Simulation summary

At the r²SCAN+rVV10 level, LuPO4 (110) on a SnO2 (101) substrate shows an ideal work of separation (W_sep) of 1.24 J/m^2, a shortest interatomic distance across the interface of 2.10 Å and an interface dipole (ID) of 0.0261 eV.

According to r²SCAN+rVV10, Ir (111) on a Ti3AlC2 (0001) substrate has an ideal work of separation (W_sep) of 6.18 J/m^2, a shortest interatomic distance across the interface of 2.50 Å and a work function difference (Ir minus Ti3AlC2) of 0.832 eV.

At the r²SCAN+rVV10 with HSE06 band edges level, MgSc2S4 (100) on Sm2O2S (01-11) (remark: 4f levels left out) shows a valence band offset ΔE_v (positive if lower in Sm2O2S) of -0.871 eV and a conduction band offset ΔE_c (positive if lower in Sm2O2S) of -2.20 eV.

At the r²SCAN+rVV10 level, WTe2 (001) on a hexagonal GaN (10-10) substrate shows a shortest interatomic distance across the interface of 3.10 Å and an interface dipole (ID) of -0.309 eV.

At the HSE06 + SOC level, InGaAs (In fraction 0.5625)/InAlP (In fraction 0.75) on a (001) InP substrate shows a conduction band offset ΔE_c (positive if lower in In0.5625Ga0.4375As) of 0.654 eV, a valence band offset ΔE_v (positive if lower in In0.75Al0.25P) of 0.504 eV, a calculated bandgap of In0.5625Ga0.4375As of 0.601 eV and a calculated bandgap of In0.75Al0.25P of 1.76 eV.

At the r²SCAN+rVV10 level, Fm-3m Pt(111) on F-43m BeSe(111)A shows a shortest interatomic distance across the interface of 2.31 Å.

According to r²SCAN+rVV10, rhombohedral Al2O3 (01-12) on a NiWO4 (120) substrate, coincidence cell 2 has an ideal work of separation (W_sep) of 1.40 J/m^2, a shortest interatomic distance across the interface of 1.82 Å and an interface dipole (ID) of -1.31 eV.

According to r²SCAN+rVV10, CaF2 (111) on a KMgF3 (100) substrate has an ideal work of separation (W_sep) of 0.497 J/m^2, a shortest interatomic distance across the interface of 2.06 Å and an interface dipole (ID) of -0.190 eV.

According to r²SCAN+rVV10, hexagonal BN (0001) on an AcOCl (001) substrate has an ideal work of separation (W_sep) of 0.256 J/m^2, a shortest interatomic distance across the interface of 3.25 Å and an interface dipole (ID) of -0.217 eV.

At the r²SCAN+rVV10 level, P4mm BaTiO3(100) on P-3m1 La2O2S(01-11) shows an ideal work of separation (W_sep) of 1.49 J/m^2 and a shortest interatomic distance across the interface of 1.98 Å.

At the r2SCAN meta-GGA level, CaBi (C2/m) shows a net magnetization of 0.00 μB/atom.

According to r²SCAN+rVV10, I4/mmm In(101) on F-43m ZnTe(110) (remark: this method failed a lab check: work of separation) has an ideal work of separation (W_sep) of 0.424 J/m^2.

At the r2SCAN meta-GGA level, FePt/a-SiO2 (remark: a learned potential made the glass) shows a metal gate effective work function of 4.86 eV, a workfunction of the detached gate metal of 5.13 eV and a rigid work of separation of 0.460 J/m^2.

At the r²SCAN+rVV10 level, Fm-3m KCl(100) on Fm-3m LiI(100), fit 2 shows an ideal work of separation (W_sep) of 0.185 J/m^2, a shortest interatomic distance across the interface of 2.41 Å and an interface dipole (ID) of -0.386 eV.

At the r²SCAN+rVV10 level, NaI (100) on a BaSe (100) substrate, coincidence cell 2 shows an ideal work of separation (W_sep) of 0.333 J/m^2, a shortest interatomic distance across the interface of 2.93 Å and an interface dipole (ID) of 1.16 eV.

At the r2SCAN meta-GGA level, SrTaN2 (R-3m) shows a modulus of elasticity in shear of 139 GPa and a tensile modulus of 338 GPa.

At the HSE06 + SOC level, ZnCdSe (Zn fraction 0.3125)/MgSeTe (Te fraction 0.125) on a (001) InP substrate shows a conduction band offset ΔE_c (positive if lower in Zn0.3125Cd0.6875Se) of 1.06 eV, a valence band offset ΔE_v (positive if lower in MgSe0.875Te0.125) of 0.423 eV, a calculated bandgap of Zn0.3125Cd0.6875Se of 1.56 eV and a calculated bandgap of MgSe0.875Te0.125 of 3.04 eV.

According to r2SCAN meta-GGA, the a-Si0.7Lu0.3O1.13N0.48/4H-SiC heterojunction (remark: a learned potential made the glass) has a volumetric mass density of the gate dielectric of 4.48 g/cm³ and an electronic contribution to the insulator's dielectric constant of 3.01.

According to r²SCAN+rVV10 with HSE06 band edges, CaCrO4 (101) on GaAs (110) has a valence band offset ΔE_v (positive if lower in GaAs) of -3.37 eV and a conduction band offset ΔE_c (positive if lower in GaAs) of -1.12 eV.

At the r²SCAN+rVV10 level, ZrC (100) on a cubic ZnS (100) substrate shows a shortest interatomic distance across the interface of 2.01 Å and an interface dipole (ID) of -0.845 eV.

According to r²SCAN+rVV10 with HSE06 band edges, Fm-3m CaS(100) on Cmcm BaZnOS(010) has a valence band offset ΔE_v (positive if lower in BaZnOS) of 0.311 eV and a conduction band offset ΔE_c (positive if lower in BaZnOS) of 0.328 eV.

According to HSE06 + SOC, AlGaN (Al fraction 0.5625)/AlGaN (Al fraction 0.125) on a (0001) GaN substrate has a conduction band offset ΔE_c (positive if lower in Al0.5625Ga0.4375N) of -0.518 eV, a calculated bandgap of Al0.5625Ga0.4375N of 4.22 eV and a calculated bandgap of Al0.125Ga0.875N of 3.47 eV.

At the HSE06 + SOC level, CdTe/Zn0.3125Cd0.6875Se0.125Te0.875 on CdTe(001) shows a conduction band offset ΔE_c (positive if lower in CdTe) of -0.0655 eV, a valence band offset ΔE_v (positive if lower in Zn0.3125Cd0.6875Se0.125Te0.875) of -0.0522 eV, a calculated bandgap of CdTe of 1.27 eV and a calculated bandgap of Zn0.3125Cd0.6875Se0.125Te0.875 of 1.15 eV.

At the r²SCAN+rVV10 with HSE06 band edges level, LiOH (001) on SrGd2O4 (001) (remark: 4f levels left out) shows a valence band offset ΔE_v (positive if lower in SrGd2O4) of -1.33 eV and a conduction band offset ΔE_c (positive if lower in SrGd2O4) of -0.233 eV.